Computed values

Ta3Nb2Fe2 (space group I4/mmm) | r2SCAN | computed band-gap energy (incl. SOC): 0.00 eV
AcIF2 (space group P-3m1) | r²SCAN+rVV10 shifted to the HSE06 gap | ordinary refractive index at 589 nm: 1.92 | RI at 589 nm (along c): 1.94
ScZr9O20 (space group P1) | r2SCAN | average Sc Bader charge: 2.14 e | average Zr Bader charge: 2.70 e | average O Bader charge: -1.32 e
Ti3Ru2Au (space group P4/mmm) | r2SCAN | reflectivity for light of wavelength 450 nm: 53 % | reflectivity for light of wavelength 550 nm: 52 % | reflectivity for light of wavelength 633 nm: 55 % | reflectivity for light of wavelength 650 nm: 55 %
ScZr2Mn9 (space group C2) | r2SCAN | plasma frequency: 0.87 eV | RMS Fermi velocity: 0.86 ×10⁵ m/s | ρ0λ product: 62.8 ×10⁻¹⁶ Ω m² | smallest intraband plasma frequency: 0.83 eV | plasma frequency along the direction where it is highest: 0.92 eV | ρλ product along the best axis: 57.9 ×10⁻¹⁶ Ω m²
Mg3BN3 (space group P6_3/mmc) | r2SCAN | EFG Vzz (B): -3.79 ×10²¹ V/m² | asymmetry parameter η of the B EFG tensor: 0.00 | unsigned quadrupole coupling constant (QCC) of B: 3.72 MHz | highest NQR transition frequency for B: 1.86 MHz
HfTiCl6 (space group P-31c) | r²SCAN+U+rVV10 | mean atomic volume: 25.0 A^3/atom
RbSrHgBi (space group F-43m) | r²SCAN shifted to the HSE06 gap + SOC | static refractive index n(0): 4.57 | clamped-ion dielectric permittivity ε(∞): 20.9 | refractive index at 589 nm: 2.14 | optical absorption edge at 1 μm⁻¹ (direct transitions only): 0.67 eV | computed E_onset − Eg: 0.00 eV | optical absorption edge at 10 μm⁻¹ (direct transitions only): 0.94 eV
Y3Ru2Pt (space group P4/mmm) | r2SCAN | nearest-neighbour bond length d(Y–Ru): 2.92 Å | nearest-neighbour bond length d(Y–Pt): 2.99 Å
Sr4SCl6 (space group P42/nmc) | r²SCAN+rVV10 | electron band mass: 0.44 m0
LaPdGeSi (space group Cmcm) | r2SCAN | EFG Vzz (Si): -4.10 ×10²¹ V/m² | asymmetry parameter η of the Si EFG tensor: 0.18
K2Ga2O(PO4)2 (space group P-1) | r2SCAN | computed minimum direct band gap: 4.95 eV
Cu7Ag (space group R-3m) | r2SCAN | formation energy: 0.07 eV atom⁻¹
YScSe3 (space group C2/m) | HSE06 | computed minimum direct band gap: 2.20 eV | computed band-gap energy (incl. SOC): 1.35 eV
BaZrI6 (space group C2/m) | r²SCAN+rVV10 | mean Ba Bader volume: 30.0 Å³ | mean Zr Bader volume: 14.2 Å³ | mean I Bader volume: 51.6 Å³
TaNbFe2 (space group Fm-3m) | r2SCAN | total DOS at the Fermi energy calculated with SOC: 0.74 per eV per atom | atomisation energy per atom including spin-orbit effects: 5.77 eV atom⁻¹
SrBiSbO6 (space group P-31c) | GW (G0W0 from r²SCAN) | computed electronic band gap: 3.92 eV
Na3Mg2NpO6 (space group C2/m) | r2SCAN | b-axis hole effective mass: 19 m0 | m* of holes at 4° from the c-axis: 38 m0 | valence-band hole effective mass at an angle of 4° to the reciprocal axis a*: 40 m0
MgPtSn (space group F-43m) | r2SCAN | computed band-gap energy (incl. SOC): 0.00 eV
MgPt9Sn2 (space group P4/mmm) | r2SCAN | elastic stiffness constant C11: 303 GPa | elastic stiffness constant C12: 174 GPa | elastic stiffness constant C13: 176 GPa | elastic stiffness constant C33: 298 GPa | elastic stiffness constant C44: 83.3 GPa | elastic stiffness constant C66: 89.3 GPa
HfTiNb6 (space group Cmmm) | r2SCAN | ρλ along the worst axis: 7.41 ×10⁻¹⁶ Ω m² | current spin polarisation P: 3 %
SrAu2 (space group Imma) | r2SCAN | imaginary dielectric function ε2 (interband only) at 3 eV: 7.6 | imaginary dielectric function ε2 (interband only) at 5 eV: 5.1
Sr2PdCu4Ge3 (space group P-4m2) | r2SCAN | nearest-neighbour bond length d(Cu–Ge): 2.46 Å | nearest-neighbour bond length d(Pd–Cu): 2.52 Å | nearest-neighbour bond length d(Sr–Cu): 3.22 Å
SrPd9Ga2 (space group I4_1/amd) | r2SCAN | volume-specific absorption cross-section σ_abs/V of a small sphere in H₂O (400–700 nm): 17 μm²/μm³ | volume-specific absorption cross-section σ_abs/V of a small sphere in H₂O (700–1350 nm): 6.4 μm²/μm³